{"compound": "third transition state in the aqueous cleavage of the Si-O bond of Si(OH)2-O in the ring Si(OH)2O(Si(OH)2O)3 (a cluster model of SiO2) by HF", "system": "3 further explicit waters, etchant at 1 mol/L, associative path; at this point: H transfer", "method": "B3LYP-D4/C-PCM", "Si–O_LG distance (LG: leaving group) [Å]": 1.886, "unsigned wavenumber of the imaginary mode [cm⁻¹]": 673}
{"compound": "the transition state in the aqueous cleavage of the Si-O bond of Si(CH3)-O at a corner of the cage Si4O6, whose other corners bear H (a cluster model of a low-k organosilicate) by water", "system": "3 further explicit waters, in pure water, direct path with no adduct; at this point: Si-O forms, Si-O breaks and 4 H transfers", "method": "B3LYP-D4/C-PCM", "Si–O_LG distance (LG: leaving group) [Å]": 1.953, "unsigned wavenumber of the imaginary mode [cm⁻¹]": 520, "d(Si–O) of the forming bond [Å]": 1.774, "angle between the forming bond and the leaving-group bond [deg]": 172}
{"compound": "the fourth transition state in the aqueous cleavage of the Si-O bond of SiF3-OB(OH)3⁻ (a cluster model of borosilicate glass) by acid hydrolysis with H3O⁺", "system": "3 further explicit waters, etchant at 1 mol/L, associative path; at this point: Si-O breaks", "method": "B3LYP-D4/C-PCM", "Si–O_LG distance (LG: leaving group) [Å]": 2.223, "unsigned wavenumber of the imaginary mode [cm⁻¹]": 123}
{"compound": "the intermediate in the aqueous cleavage of the Si-O bond of Si(OH)3-OSiF3 (a cluster model of SiO2) by F⁻", "system": "3 further explicit waters, etchant at 1 mol/L, associative path; at this point: adduct", "method": "B3LYP-D4/C-PCM", "Si–O_LG distance (LG: leaving group) [Å]": 1.765, "internuclear separation R(Si–F) of the new bond [Å]": 1.737, "∠(new ligand–central atom–leaving group) [deg]": 179}
{"compound": "third transition state in the aqueous cleavage of the Si-O bond of SiF2-O in the ring SiF2O(SiH2O)3 (a cluster model of SiO2) by F⁻", "system": "3 further explicit waters, etchant at 1 mol/L, associative path; at this point: 3 H transfers", "method": "B3LYP-D4/C-PCM", "Si–O_LG distance (LG: leaving group) [Å]": 1.835, "unsigned wavenumber of the imaginary mode [cm⁻¹]": 500}
{"compound": "second transition state in the aqueous cleavage of the Si-O bond of Si(OSiH3)(OH)2-OSiH3 (a cluster model of SiO2) by water (helped by acetic acid)", "system": "3 further explicit waters, etchant at 1 mol/L, associative path; at this point: H transfer", "method": "B3LYP-D4/C-PCM", "Si–O_LG distance (LG: leaving group) [Å]": 1.729, "unsigned wavenumber of the imaginary mode [cm⁻¹]": 675}
{"compound": "third transition state in the aqueous cleavage of the Si-O bond of SiF3-OSi(NH2)3 (a cluster model of silicon oxynitride) by HF2⁻", "system": "3 further explicit waters, etchant at 1 mol/L, associative path; at this point: 3 H transfers", "method": "B3LYP-D4/C-PCM", "Si–O_LG distance (LG: leaving group) [Å]": 1.743, "unsigned wavenumber of the imaginary mode [cm⁻¹]": 567}
{"compound": "second transition state in the aqueous cleavage of the Si-O bond of Si(OH)3-OSi(OH)3 (a cluster model of SiO2) by acetic acid", "system": "3 further explicit waters, etchant at 1 mol/L, associative path; at this point: H transfer", "method": "B3LYP-D4/C-PCM", "Si–O_LG distance (LG: leaving group) [Å]": 1.811, "unsigned wavenumber of the imaginary mode [cm⁻¹]": 522}
{"compound": "reactant complex of the gas-phase reaction Al(CH3CH(CH3)O)(CH3)2 + Si(NH2)4 → Al(CH3)2(NH2) + Si(NH2)3(OCH(CH3)2)", "system": "singlet; second reactant: a molecular model of an amino group; surface modeled: silicon nitride", "method": "ωB97X-D3(BJ)", "silicon–oxygen distance for the bond that the reaction forms [Å]": 3.64, "silicon-oxygen bond order from Mayer analysis for the bond that the reaction forms": 0.00}
{"compound": "second intermediate in the aqueous cleavage of the Si-O bond of Si(OH)3-OSi(OH)3 (a cluster model of SiO2) by water", "system": "2 further explicit waters, in pure water, associative path; at this point: adduct", "method": "B3LYP-D4/C-PCM", "Si–O_LG distance (LG: leaving group) [Å]": 1.765}
{"compound": "second intermediate in the aqueous cleavage of the Si-O bond of Si(OSiH3)2(CH3)-OSiH3 (a cluster model of a low-k organosilicate) by HF with H3PO4", "system": "3 further explicit waters, etchant at 1 mol/L, its parts already together, associative path; at this point: adduct", "method": "B3LYP-D4/C-PCM", "Si–O_LG distance (LG: leaving group) [Å]": 2.059, "internuclear separation R(Si–F) of the new bond [Å]": 1.699, "∠(new ligand–central atom–leaving group) [deg]": 175}
{"compound": "first transition state in the aqueous cleavage of the Si-O bond of Si(OH)2F-OH by HF2⁻", "system": "3 further explicit waters, etchant at 1 mol/L, associative path; at this point: Si-F forms and H transfer", "method": "B3LYP-D4/C-PCM", "Si–O_LG distance (LG: leaving group) [Å]": 1.646, "unsigned wavenumber of the imaginary mode [cm⁻¹]": 175, "d(Si–F) of the forming bond [Å]": 2.270, "angle between the forming bond and the leaving-group bond [deg]": 80}